Simulation summary

PBEsol+DMFT gives orthorhombic Ru2ZnAl3 in Cmmm, No. 65 a largest lasting moment of a d shell in the paramagnet of 0.065 μB, a largest instantaneous moment of a d shell of 1.364 μB and a mass enhancement of the quasiparticles of 1.101.
HISS predicts that monoclinic CdZnHg2SeTe3 in Cm, No. 8 has a volume of 31.5 Å³ per atom.
DFT (PBEsol) predicts that SrLa2SnO6 in R-3 (-3% uniaxial strain along [11-20]) has a static dielectric constant of 19.9.
DFT-LDA predicts that orthorhombic ordered InP0.25As0.75 in Amm2, No. 38 has a formation energy of -0.21 eV per atom.
DFT (PBEsol) predicts that Ir2Cu2Ag in C2/m (remark: doubtful: it relaxed to a cell whose proportions differ from the given one's by over 8%) has a volume of 13.6 Å³ per atom.
MACE-MPA-0 (machine-learned potential) predicts that TaB in Cmcm (+1.6% biaxial strain in the (001) plane, other dimensions held) has a lowest optical phonon at the zone centre (negative if imaginary) of 149.0 cm⁻¹.
DFT (PBEsol) predicts that cubic MnIrCo4 in F-43m, No. 216 has a density of states within about 0.2 eV of the Fermi level of 0.935 states/eV per atom, a shear modulus (Hill average) of 103.2 GPa, a Young's modulus (Hill average) of 270.1 GPa, an elastic constant C11 of 346.3 GPa, an elastic constant C12 of 180.4 GPa and an elastic constant C44 of 119.4 GPa.
r2SCAN+rVV10 gives monoclinic Cd2MnI5Cl in Cm, No. 8 (under uniaxial strain of +3% in the [100] direction) a largest spin moment on one atom of 4.536 μB, an energy relative to the unstrained cell of 3.556 meV/atom and a uniaxial stress, positive in tension of 1.101 GPa.
DFT (PBEsol) gives PbHfSe3 in P-1 a formation energy of -0.88 eV per atom.
DFT (r2SCAN) gives rhombohedral Cs3TeO3F3 in R3, No. 146 (remark: doubtful: two programs disagree under PBEsol) a lattice constant c of 16.48 Å.
PET-OMat-S (machine-learned potential) gives tetragonal LiPdAu6 in I4/mmm, No. 139 a formation energy of -0.21 eV per atom.
DFT (r2SCAN) predicts that SrPt3P in I4mm (on the lattice of CaPt3P) has a resistivity times mean free path, ρλ (along c) of 7.959 10⁻¹⁶ Ω m².